MgSn2Y (space group I-42m, tetragonal), neutral Sn vacancy (10-fold site), simulation box of 32 atoms by HSE → electronic density of states near the Fermi level (within about 0.4 eV) 0.289 states/eV per atom
Sc2FeAl4Si2 (space group I4/mmm) by GGA-PBEsol (remark: doubtful: it relaxed to a cell whose proportions differ from the given one's by over 8%) → electronic density of states near the Fermi level (within about 0.4 eV) 0.429 states/eV per atom
AgAl2Cu2Pt3 (space group Pmmm, orthorhombic), Cd on the Cu site, 1 in every 8 substituted by SOGGA → electronic density of states near the Fermi level (within about 0.4 eV) 0.270 states/eV per atom
IrMgRhTi (space group F-43m, cubic), Ag on the Rh site, 1 in every 8 substituted by HISS → electronic density of states near the Fermi level (within about 0.4 eV) 0.179 states/eV per atom
Ni4PdTi (space group F-43m, cubic) by HSE12s → electronic density of states near the Fermi level (within about 0.4 eV) 0.489 states/eV per atom
Al5SnSr5 (space group P-6m2, hexagonal), Pb on the Al site (3-fold site), 1 in every 20 substituted by HSEsol → electronic density of states near the Fermi level (within about 0.4 eV) 0.273 states/eV per atom
Ba8CuPd3 (space group R-3m, rhombohedral), Pt on the Pd site, 1 in every 6 substituted by BLYP → electronic density of states near the Fermi level (within about 0.4 eV) 0.580 states/eV per atom
Hf3N6Ti2Zr (space group P1, triclinic), neutral Hf vacancy (site 2 of 3), simulation box of 36 atoms by GAM → electronic density of states near the Fermi level (within about 0.4 eV) 0.326 states/eV per atom